First-principles data

The vacancy–As complex (V(O)–As(Ge)) in rutile GeO2 (space group P42/mnm) (most stable geometry for each charge state) was studied in HSE06 hybrid DFT (remark: the pair may not be bound; not checked against measurements), where its relaxation volume at charge +3, Fermi level at the top of the valence band equals 5.4 Å^3, its defect relaxation volume in charge state +3 at E_F = E_CBM equals 30.7 Å^3, its change in formation energy per unit tensile biaxial strain in the (001) plane for charge state +3 with the Fermi level at the valence band maximum equals -132 meV/% and its first derivative of the defect formation energy with respect to tensile strain, [100] uniaxial stress, q = +3, Fermi level pinned at the top of the valence band equals -36 meV/%.
Within r2SCAN meta-GGA, Ru on Si's site in zinc-blende SiGe (space group F-43m) (an ordered alloy, in its lowest form at each charge) (remark: the same atoms are lower as another defect; not checked against measurements) is found to have an Ω_rel at q = 0 of -0.7 Å^3, a dE_f/dε for biaxial strain in the (001) plane, tension positive, q = 0 of 5 meV/% and a strain coefficient of the formation energy for uniaxial stress along [110], tension positive, charge state q = 0 of 2 meV/%.